Calculations on monoclinic Pb₂Cl₃F (space group C2/m, No. 12) with r2SCAN shifted to the HSE06 gap with spin–orbit coupling yield a n∞ of 2.03, a clamped-ion dielectric permittivity ε(∞) of 4.13, a refractive index at a wavelength of 589 nm of 2.11, a Δn(λ → ∞) of 0.023, an optical birefringence at 589 nm of 0.024 and an Abbe number Vd of 19.

With r²SCAN, we obtain for hexagonal Ta₄SiC₂As (space group P6̄m2, No. 187) a minimum Ta–C interatomic distance of 2.21 Å, a minimum Ta–Si interatomic distance of 2.63 Å and a minimum Ta–As interatomic distance of 2.65 Å.

Calculations on monoclinic Mg₄Co₂In₅ (space group P2/m, No. 10) with r²SCAN yield a modulus of rigidity (G) of 23.8 GPa, an elastic modulus of 62.5 GPa, a ν of 0.31, a density ρ of 5.88 g/cc, a modulus of hydrostatic compression of 54.9 GPa and an elastic anisotropy index Aᵁ of 0.62.

With r²SCAN, we obtain for orthorhombic MnAsS (space group Pmn2₁, No. 31) a second-order elastic constant C11 of 90.7 GPa, a second-order elastic constant C12 of 34.6 GPa, a second-order elastic constant C13 of 37.6 GPa, a second-order elastic constant C22 of 131 GPa, a second-order elastic constant C23 of 50.0 GPa and a second-order elastic constant C33 of 119 GPa.

With r²SCAN, we obtain for rhombohedral AgCo₃Pd₂Se₈ (space group R3m, No. 160) an Ag 4d partial density of states at the Fermi level per eV per Ag atom of 0.15, a Co 3d partial density of states at the Fermi level per eV per Co atom of 0.50, a Pd 4d partial density of states at the Fermi level per eV per Pd atom of 0.46 and a Se 4p partial density of states at the Fermi level per eV per Se atom of 0.45.

Calculations on TiV2Mo5 (space group I4/mmm) with r²SCAN yield an unscreened Drude ħω_p of 7.41 eV, a ħω of the lowest plasmon of 11.21 eV, a Q_LSP (−ε′/ε″) at 633 nm of 0.12, a fraction of incident sunlight absorbed by an opaque specimen of 32 %, a daylight transmission at 10 nm thickness of 15 % and a bandwidth of hyperbolic dispersion of 0.00 eV.

With r²SCAN, we obtain for tetragonal Mg₃Pd₂In (space group P4/mmm, No. 123) an average Bader volume of Mg of 6.1 Å3, an average Bader volume of Pd of 28.2 Å3 and an average Bader volume of In of 32.7 Å3.

With r²SCAN, we obtain for orthorhombic Ta₅WAs₂ (space group Immm, No. 71) a formation energy per atom of -0.30 eV per atom.

Calculations on monoclinic AgZn₄Ga₃ (space group C2/m, No. 12) with r²SCAN (remark: metallic, and in good metals electrons carry most of the heat) yield a K/μ of 4.92, a longitudinal sound velocity vL of 3.46 km s⁻¹, a transverse sound velocity of 1.39 km s⁻¹, an average sound velocity of 1.57 km s⁻¹, a Debye temp. of 185 K and a minimum lattice thermal conductivity κ_min of 0.54 W/m·K.

With r2SCAN+rVV10, we obtain for tetragonal Mg₂InBi (space group P4/mmm, No. 123) an avg. Bader charge (Mg) of 1.41 e, an avg. Bader charge (In) of -1.15 e and an avg. Bader charge (Bi) of -1.67 e.

With r²SCAN, we obtain for monoclinic Ti₃Mn₅P₄ (space group Pm, No. 6) an average Bader volume of Ti of 9.7 Å3, an average Bader volume of Mn of 11.2 Å3 and an average Bader volume of P of 17.3 Å3.

Calculations on V6PtGa5 (space group Immm) with r²SCAN yield a d(log moment)/d(log volume) of 2.04 and a modulus of hydrostatic compression of 135 GPa.

With r2SCAN+rVV10, we obtain for Fr2Pd3US6 (space group Fmmm) a mean energy of the filled sulfur 3p states measured from the valence band edge of -3.28 eV.

Calculations on monoclinic NaBeH₃ (space group P2₁/c, No. 14) with r²SCAN yield a V/N of 10.7 Å³ per atom.

With r²SCAN, we obtain for orthorhombic CaMgAg₆ (space group Pmm2, No. 25) an Im ε_inter at ħω = 0.5 eV of 113, an Im ε_inter at ħω = 0.75 eV of 72, an Im ε_inter at ħω = 1 eV of 45, an Im ε_inter at ħω = 1.25 eV of 22, an Im ε_inter at ħω = 1.5 eV of 12 and an Im ε_inter at ħω = 2 eV of 5.6.

Calculations on rhombohedral Ta₃V₃Ir₂ (space group R32, No. 155) with r²SCAN yield an Im ε_inter at ħω = 3 eV of 17 and an Im ε_inter at ħω = 5 eV of 13.

With r2SCAN+U+rVV10, we obtain for K4CrBr6 (space group C2/c) a formation energy per atom of -1.70 eV per atom.

With r2SCAN+rVV10, we obtain for monoclinic KCuHgS₂ (space group P2/c, No. 13) an average electron effective mass of 0.52 mₑ.

Calculations on orthorhombic Bi₁₂FeO₂₀ (space group I222, No. 23) with r2SCAN+U shifted to the HSE06 gap yield a refractive index na at 589 nm of 2.45, a refractive index n along [010] at λ = 589 nm of 2.43 and a refractive index at 589 nm for light polarized along c of 2.33.

With r2SCAN+U, we obtain for triclinic Mg₈V₅O₁₆ (space group P1, No. 1) an avg. Bader charge (Mg) of 1.75 e, an avg. Bader charge (V) of 1.97 e and an avg. Bader charge (O) of -1.49 e.

With r²SCAN, we obtain for Zr5Si4 (space group P63/mcm) an Im ε_inter at ħω = 0.5 eV of 44, an Im ε_inter at ħω = 0.75 eV of 30, an Im ε_inter at ħω = 1 eV of 27, an Im ε_inter at ħω = 1.25 eV of 22, an Im ε_inter at ħω = 1.5 eV of 21 and an Im ε_inter at ħω = 2 eV of 21.

With r2SCAN+U, we obtain for CuZnPdO4 (space group Imma) an O 2p electron count per atom (filled states) of 5.1 and a mean energy of the filled oxygen 2p states measured from the valence band edge of -3.61 eV.

Calculations on monoclinic KAsS₃ (space group P2₁, No. 4) with r2SCAN+rVV10 shifted to the HSE06 gap yield a refractive index n along [010] at λ = 589 nm of 2.34, a refractive index at 12° from [001] at a wavelength of 589 nm of 2.47 and a refractive index n at 21° from [100] (λ = 589 nm) of 2.75.

With r2SCAN+U, we obtain for trigonal Ag₂CrO₂ (space group P3̄m1, No. 164) a saturation magnetic polarisation Js of 0.50 T and a spin polarization P at the Fermi energy of 81 %.